the reaction CH3NC* → CH3N* + C* on Al-terminated γ-TiAl(110) was studied in rev-vdW-DF2, where its d_TS(C-N), breaking bond equals 1.98 Å, its imaginary frequency of the transition state (magnitude, rigid slab) equals 413 1/cm, its net atomic Bader charges summed over the adsorbate in the transition state equals -2.91 e and its zero-point energy correction to the forward activation energy equals -0.06 eV. Ge on Si's site next to N on O's site in alpha-quartz SiO2 in P3221 (charge +1, spin 1, about C1 symmetry) was studied in r2SCAN on HSE06 geometries (remark: such values missed their lab check; not corrected for spin contamination), where its spin-spin contribution to the zero-field splitting D equals 50349 MHz and its magnitude of the transverse zero-field splitting from dipolar spin-spin coupling alone equals 320 MHz. Within scalar-relativistic LDA, an isolated pair of neutral Cr and Pd atoms (lowest electronic state found, relative to the separate atoms) (remark: not checked against measurements) is found to have an E_int at R = 2 Å of -2.162 eV and an E_int at R = 2.2 Å of -2.375 eV. Within PBEsol + Kubo-Greenwood, randomly placed interstitial N atoms in Ti in P63/mmc (12.0 per 100 lattice sites, atoms at rest, averaged over directions) (remark: not checked against measurements) is found to have a ρ_res of 113 μΩ-cm and a ratio of residual resistivity ρ_0 to defect content of 9.4 μΩ cm per % of sites. Within HSE06 on r2SCAN geometries, an O atom (bonded to 2 In and 2 Zn; 3.57 Å from the defect) at an O vacancy holding one H (charge +1; as H on metal; the missing O was bonded to 3 In and 1 Zn; nearest metals Zn at 1.8 Å, In at 2.1 Å, In at 2.4 Å, In at 2.5 Å and Ga at 3.6 Å) in amorphous InGaZnO4 (remark: such values missed their lab check; a learned potential made the glass) is found to have an oxygen-17 quadrupolar coupling C_Q of 3.44 MHz. Within scalar-relativistic LDA, an isolated neutral Li–Ag atom pair (lowest electronic state found, head-on collision, by centre-of-mass energy) (remark: not checked against measurements) is found to have a distance of closest approach at 1000 eV of 0.3251 Å and a distance of closest approach at 3000 eV of 0.1927 Å. the aqueous conversion of [CuF3(H2O)]⁻ (square planar, doublet) to [CuF3(H2O)2]⁻ (square pyramidal, doublet) (balanced by liquid water) was studied in ωB97M-V/SMD//B3LYP-D4 with no outer waters (remark: not checked against measurements), where its standard free energy change ΔG° at 25 °C equals 2.9 kJ/mol. The reaction O-[C4H12NSi]* + HfCpCl3 → O-Hf(C5H5)Cl2* + [C4H12NSi]Cl (HfCpCl3 = trichloro(cyclopentadienyl)hafnium) at a full inhibitor layer of bis(dimethylamino)dimethylsilane (bound by SiMe2(NMe2)2 + H* → SiC4H12N* + C2H7N; 1.7 per nm²) on a-HfO2 (6.7 OH/nm²) (1.19 nm² cell, gas at 10 Pa) was studied in transition-state theory on r2SCAN+rVV10 (remark: not checked against measurements; an unconfirmed saddle; one patch of a glass that a learned potential made; with estimated vibrations), where its log10 of net reaction events per site per second at 150 °C, disregarding competing reactions equals -19.9, its log10 of net reaction events per site per second at 250 °C, disregarding competing reactions equals -16.5 and its log10 of net reaction events per site per second at 350 °C, disregarding competing reactions equals -14.1. Within RPBE//rev-vdW-DF2, the SiN(CH3)2* → N(CH3)2* + Si* step on the Si-terminated Mo5Si3(110) slab is found to have an activation barrier relative to the adsorbed reactant of 1.50 eV. An ordered monolayer of the carboxylic acid C12H24O3 (R-COOH → RCOO* + ½ H2, R = 11-hydroxyundecyl) on bare W(110) (4.04 molecules per nm², 2 per cell) was studied in optB88-vdW on rev-vdW-DF2 geometries (remark: not checked against measurements; noisy by about 0.05 eV), where its WF of the uncoated surface equals 5.06 eV. Vacancy-assisted Ti migration in tantalum carbide in Fm-3m, No. 225 (on Ta's site, paired with a vacancy of Ta) was studied in optB86b-vdW on r2SCAN geometries (remark: the same calculation in r2SCAN missed its lab check), where its activation energy of diffusion at a fixed vacancy concentration equals 5.54 eV. The band of the antisymmetric N-H stretch of hydrogen-bonded NH2 bonded to Al (one mode per cell) at the reacting site after the step N-H* + Hf(NMe2)4 → N-Hf(NMe2)3* + HNMe2 on AlN(10-10), with one NH2 on each top Al and one H on each top N (0.9 nm² cell) was studied in PBEsol (remark: the product may have lower forms), where its band position (harmonic approximation) equals 3424 1/cm.